Computed values

Crystal & Symmetry & Functional & Result \\
\hline
Ca₃MgIn₃ & C2/m, no. 12 & r²SCAN & electrons per atom (filled shells, In 5s) 1.5; band centre from the Fermi level (filled shells, In 5s) -5.35 eV; electrons per atom (filled shells, In 5p) 3.1; band centre from the Fermi level (filled shells, In 5p) -1.50 eV \\
ZnCrP₂O₇ & P1̄, no. 2 & r²SCAN+U & electrons per atom (filled shells, Zn 3d) 10; band centre from the valence band top (filled shells, Zn 3d) -6.02 eV; electrons per atom (filled shells, Cr 3d) 4.4; band centre from the valence band top (filled shells, Cr 3d) -1.31 eV; electrons per atom (filled shells, P 3p) 1.0; band centre from the valence band top (filled shells, P 3p) -7.41 eV \\
Y₂MnRh₄Ge₃ & P4̄m2, no. 115 & r²SCAN & electrons per atom (filled shells, Ge 4s) 1.4; band centre from the Fermi level (filled shells, Ge 4s) -9.45 eV; electrons per atom (filled shells, Ge 4p) 2.9; band centre from the Fermi level (filled shells, Ge 4p) -3.69 eV \\
C₁₄H₁₃AuCl₂N₄O₂ & P1̄, no. 2 & r²SCAN+rVV10 & electrons per atom (filled shells, Au 5d) 8.9; band centre from the valence band top (filled shells, Au 5d) -4.34 eV; electrons per atom (filled shells, C 2p) 2.7; band centre from the valence band top (filled shells, C 2p) -5.05 eV; electrons per atom (filled shells, O 2p) 4.7; band centre from the valence band top (filled shells, O 2p) -2.62 eV \\
Ti₄Nb₂In₃C₃ & C2/c, no. 15 & r²SCAN & electrons per atom (filled shells, Ti 3d) 2.8; band centre from the Fermi level (filled shells, Ti 3d) -2.44 eV; electrons per atom (filled shells, Nb 4d) 4.1; band centre from the Fermi level (filled shells, Nb 4d) -3.08 eV; electrons per atom (filled shells, In 5s) 1.1; band centre from the Fermi level (filled shells, In 5s) -5.72 eV \\
LaPtP & P6̄m2, no. 187 & r²SCAN & electrons per atom (filled shells, La 5d) 2.0; band centre from the Fermi level (filled shells, La 5d) -3.24 eV; electrons per atom (filled shells, La 4f) 0.2; band centre from the Fermi level (filled shells, La 4f) -2.29 eV; electrons per atom (filled shells, Pt 5d) 8.9; band centre from the Fermi level (filled shells, Pt 5d) -3.80 eV \\
SnGe₂Se₃ & P2₁/m, no. 11 & r²SCAN+rVV10 & electrons per atom (filled shells, Se 4p) 4.4; band centre from the valence band top (filled shells, Se 4p) -3.31 eV \\
Cs10Te4Se & I4/m & r²SCAN+rVV10 & electrons per atom (filled shells, Se 4p) 5.4; band centre from the valence band top (filled shells, Se 4p) -0.29 eV \\
Rb₂Ir₃NbO₁₂ & C2, no. 5 & r²SCAN & electrons per atom (filled shells, O 2p) 4.8; band centre from the Fermi level (filled shells, O 2p) -3.79 eV \\
Au3InGe & P21/m & r²SCAN & electrons per atom (filled shells, Ge 4s) 1.7; band centre from the Fermi level (filled shells, Ge 4s) -8.39 eV; electrons per atom (filled shells, Ge 4p) 2.7; band centre from the Fermi level (filled shells, Ge 4p) -3.79 eV \\
AgMoBrCl₆ & P1, no. 1 & r²SCAN+rVV10 & electrons per atom (filled shells, Ag 4d) 9.7; band centre from the valence band top (filled shells, Ag 4d) -2.57 eV; electrons per atom (filled shells, Mo 4d) 4.5; electrons per atom (filled shells, Br 4p) 5.4; band centre from the valence band top (filled shells, Br 4p) -1.09 eV; electrons per atom (filled shells, Cl 3p) 5.2 \\
SrCrO(AsO₄) & C2/c, no. 15 & r²SCAN+U & electrons per atom (filled shells, Cr 3d) 4.1; band centre from the valence band top (filled shells, Cr 3d) -2.68 eV; electrons per atom (filled shells, As 4s) 0.5; band centre from the valence band top (filled shells, As 4s) -10.59 eV; electrons per atom (filled shells, As 4p) 1.2; band centre from the valence band top (filled shells, As 4p) -7.03 eV \\